Computed values

wurtzite zinc oxide [P6_3mc, No. 186], Li_Zn–V_O complex, charge-state-specific ground-state geometry
functional: DFT-HSE06
remark: not checked against measurements
hydrostatic strain-induced shift in formation energy for charge state q = +1 at ΔV/V = -1.5%, with EF at the valence band maximum: 104 meV
hydrostatic strain-induced shift in formation energy for charge state q = +1 at ΔV/V = +1.5%, with EF at the valence band maximum: -113 meV
change in defect formation energy at -2% biaxial strain in the (001) plane for charge state +1, with the Fermi level at the VBM: 175 meV
change in defect formation energy at +2% biaxial strain in the (001) plane for charge state +1, with the Fermi level at the VBM: -256 meV
strain-induced shift in formation energy for the lowest-energy defect orientation, uniaxial stress along [100], -1% strain, q = +1, EF = E_VBM: 39 meV
strain-induced shift in formation energy for the lowest-energy defect orientation, uniaxial stress along [100], +1% strain, q = +1, EF = E_VBM: -19 meV

zinc blende SiGe, V_Ge–V_Si complex, ordered alloy, lowest-energy configuration for each charge state
functional: DFT-HSE06
remark: the spin is unsure; not checked against measurements
hydrostatic strain-induced shift in formation energy for charge state q = -1 at ΔV/V = -1.5%, with EF at the valence band maximum: -299 meV
hydrostatic strain-induced shift in formation energy for charge state q = -1 at ΔV/V = +1.5%, with EF at the valence band maximum: 257 meV
change in defect formation energy at +2% biaxial strain in the (001) plane, most favorable orientation, charge state -1, Fermi level at the VBM: -29 meV
strain-induced shift in formation energy for the lowest-energy defect orientation, uniaxial stress along [110], +1% strain, q = -1, EF = E_VBM: -28 meV